First-principles data

When the reaction Al(NMe3)2* + 3 F* → Al vacancy + AlF3(NMe3)2(g) at a top Al atom (originally bonded to 6 F) on alpha-AlF$_3$ (01-12), 6-fold coordinated site (surface area of 1.92 nm² per cell) is calculated with rev-vdW-DF2//r2SCAN+rVV10 (remark: not checked against measurements; a state may be metastable), the desorption energy of the etch product is 3.29 eV.
We ran HSE06-D3(BJ)//r2SCAN+rVV10 on the reaction Hf(OCH3)* + 3 F* → Hf vacancy + HfF3(OCH3)(g) at a top Hf atom (originally bonded to 6 F) on HfF$_4$(-111) slab (surface area of 1.78 nm² per cell) (remark: not checked against measurements) and found that its desorption energy of the etch product is 3.12 eV.
We ran ωB97M-V//r2SCAN+rVV10 on the reaction La(CH3COO)2* + Cl* → La vacancy + LaCl(CH3COO)2(g) at a top La atom (originally bonded to 8 Cl) on LaCl$_3$(10-10) slab (surface area of 1.96 nm² per cell) (remark: not checked against measurements) and found that its desorption energy of the etch product is 5.54 eV.
When the reaction Hf(NH3)2* + 4 F* → Hf vacancy + HfF4(NH3)2(g) at a top Hf atom (originally bonded to 6 F) on amorphous HfOF$_2$ model (surface area of 1.39 nm² per cell) is calculated with RPBE//r2SCAN+rVV10 (remark: not checked against measurements; a state may be metastable; one site of one small amorphous model), the desorption energy of the etch product is 0.77 eV.
We ran HSE06-D3(BJ)//r2SCAN+rVV10 on the reaction Ga(HCOO)3* → Ga vacancy + Ga(HCOO)3(g) at a top Ga atom (originally bonded to 6 F) on GaF$_3$(01-12) (6-fold coordinated site) (surface area of 2.01 nm² per cell) (remark: not checked against measurements; a state may be metastable) and found that its desorption energy of the etch product is 4.80 eV.
When the reaction La(NH2)3* → La vacancy + La(NH2)3(g) at a top La atom (originally bonded to 9 F) on LaF$_3$(0001) slab (surface area of 1.33 nm² per cell) is calculated with rev-vdW-DF2//r2SCAN+rVV10 (remark: not checked against measurements; a state may be metastable), the desorption energy of the etch product is 5.13 eV.
We ran r2SCAN+rVV10 on the reaction In(NH2)3* → In vacancy + In(NH2)3(g) at a top In atom (originally bonded to 3 O and 3 F) on fluorinated bixbyite In$_2$O$_3$(111), F areal density 3.4 × 10¹⁴ cm⁻² (surface area of 1.78 nm² per cell) (remark: not checked against measurements) and found that its desorption energy of the etch product is 5.91 eV.
We ran RPBE//r2SCAN+rVV10 on the reaction Zr(Me2amd)2* + 2 F* → Zr vacancy + ZrF2(Me2amd)2(g) (Me2amd = N,N'-dimethylacetamidinate) at a top Zr atom (originally bonded to 6 F) on β-ZrF$_4$(-111) slab (surface area of 1.80 nm² per cell) (remark: not checked against measurements) and found that its desorption energy of the etch product is -0.73 eV.
We ran RPBE//r2SCAN+rVV10 on the reaction Fe(CH3)2* + F* → Fe vacancy + FeF(CH3)2(g) at a top Fe atom (originally bonded to 5 F) on fivefold site on the (01-12) surface of FeF$_3$ (surface area of 1.33 nm² per cell) (remark: not checked against measurements; a state may be metastable; its electronic state is in doubt) and found that its desorption energy of the etch product is 1.30 eV.
When the reaction ZrBr4* → Zr vacancy + ZrBr4(g) at a top Zr atom (originally bonded to 6 F; already out on the surface, 6.4 Å from its lattice site) on fluorinated m-ZrO$_2$(-111) with 18.0 F/nm² (reconstructed surface, 1.33 nm² cell) is calculated with rev-vdW-DF2//r2SCAN+rVV10 (remark: not checked against measurements; a state may be metastable; the surface has many rebuilt forms, and lower ones may exist; the surface is metastable, as it has a lower form), the desorption energy of the etch product is 1.79 eV.
When the reaction Pb(py)2* + 2 F* → Pb vacancy + PbF2(py)2(g) (py = pyridine) at a top Pb atom (originally bonded to 7 F) on β-PbF$_2$(111) slab (surface area of 1.35 nm² per cell) is calculated with rev-vdW-DF2//r2SCAN+rVV10 (remark: not checked against measurements; a state may be metastable; crowded by its periodic images; the vacancy's form may be peculiar to r2SCAN+rVV10), the desorption energy of the etch product is 2.59 eV.
We ran HSE06-D3(BJ)//r2SCAN+rVV10 on the reaction Ni(NH2)2* → Ni vacancy + Ni(NH2)2(g) at a top Ni atom (originally bonded to 5 Cl) on NiCl$_2$(10-14) slab (surface area of 1.44 nm² per cell) (remark: not checked against measurements; another spin state is close in energy) and found that its desorption energy of the etch product is 3.82 eV.
We ran r2SCAN+rVV10 on the reaction CoCl2(NH3)2* + 2 H* (on O) → Co vacancy holding 2 H + CoCl2(NH3)2(g) at a top Co atom (originally bonded to 5 O) on bare CoO(100) (1.42 nm² cell) (remark: not checked against measurements; a structure isn't fully relaxed; another spin state is close in energy) and found that its desorption energy of the etch product is 2.38 eV.
We ran HSE06-D3(BJ)//r2SCAN+rVV10 on the reaction Sc(CH3COO)3* + 3 H* (on O) → Sc vacancy holding 3 H + Sc(CH3COO)3(g) at a top Sc atom (originally bonded to 5 O) on bare bixbyite Sc2O3(111) (1.67 nm² cell) (remark: not checked against measurements; a state may be metastable) and found that its desorption energy of the etch product is 5.83 eV.
When the reaction GaCl3(NMe3)2* + 3 H* (on O) → Ga vacancy holding 3 H + GaCl3(NMe3)2(g) at a top Ga atom (originally bonded to 3 O) on bare β-Ga2O3(010) (1.37 nm² cell) is calculated with r2SCAN+rVV10 (remark: not checked against measurements; a state may be metastable; the surface is metastable, as it has a lower form), the desorption energy of the etch product is 2.45 eV.
We ran RPBE//r2SCAN+rVV10 on the reaction Sc(TMEDA)* + 3 F* → Sc vacancy + ScF3(TMEDA)(g) (TMEDA = tetramethylethylenediamine) at a top Sc atom (originally bonded to 6 F) on ScF3(100) at its sixfold site (1.62 nm² cell) (remark: not checked against measurements; includes a rearrangement of the surface; the vacancy's form may be peculiar to r2SCAN+rVV10) and found that its desorption energy of the etch product is 3.26 eV.
When the reaction Al(N2H4)2* + 3 F* → Al vacancy + AlF3(N2H4)2(g) at a top Al atom (originally bonded to 3 F and 3 O) on surface-fluorinated α-Al$_2$O$_3$(0001), 10.2 F nm⁻² (reconstructed surface, 1.37 nm² cell) is calculated with r2SCAN+rVV10 (remark: not checked against measurements; a state may be metastable; the surface has many rebuilt forms, and lower ones may exist), the desorption energy of the etch product is 6.07 eV.
When the reaction Sn(NMe3)2* + 4 F* → Sn vacancy + SnF4(NMe3)2(g) at a top Sn atom (originally bonded to 6 F) on SnF$_4$(001) slab (surface area of 1.65 nm² per cell) is calculated with r2SCAN+rVV10 (remark: not checked against measurements; a state may be metastable), the desorption energy of the etch product is 2.84 eV.